Formula	System	Functional	Remark	Result
capacitor stack at 0 V (film: wurtzite Al0.86B0.14N (0001), both electrodes: N-terminated MoN (0001))	8-cation-layer monodomain film, minority cations ordered in zigzag chains, sharp interfaces, NiAs-structure MoN electrodes strained to the film lattice	TASK on r2SCAN+rVV10 geometries	the same calculation in HSE06 missed its lab check; the electrode is strained by up to 6.4%; an electrode reconstructed; sensitive to spin	EC − EF at the interface that the polarisation points away from 5.37 eV; electron barrier height for polarization directed toward the interface 3.79 eV; hole injection barrier at the electrode from which the polarization points away 0.62 eV; p-type SBH (polarization into the interface) 2.20 eV
hydroxylated α-cristobalite SiO2(101) (single silanols, 4.9 OH/nm²)	O atom (in C4FeO4; bonded to C; O-C 1.15 Å; one of 2 alike) of the adsorbed product of the step Fe(CO)5 → Fe(CO)4* + CO, θ = 0.61 nm⁻²	r2SCAN ΔSCF on r2SCAN+rVV10 geometries	not checked against measurements; the product may have lower forms	initial-state O 1s core-level shift vs. O bonded to C in gas-phase Fe(CO)5, averaged over 5 such atoms -0.89 eV
the reaction AlHCl2* → AlHCl* + Cl* on Al/Ru-terminated RuAl(110)	-	RPBE//rev-vdW-DF2	this method puts whole depositions too far uphill	ΔEr (each adsorbed species calculated separately) -0.09 eV
transition state for the gas-phase protolysis reaction Pt(CH2CHCH2)2 + CH3SH → Pt(CH2CHCH2)(CH3S) + CH3CHCH2	singlet reaction channel	ωB97X-D3(BJ)	-	distance between the Pt and C atoms of the bond being broken 2.19 Å; Mayer bond index of the breaking Pt···C bond 0.75; distance between the H and S atoms of the bond being broken 1.60 Å; Mayer bond index of the breaking H···S bond 0.53; forming Pt–S bond length 2.31 Å; Mayer bond order of the forming Pt-S bond 0.72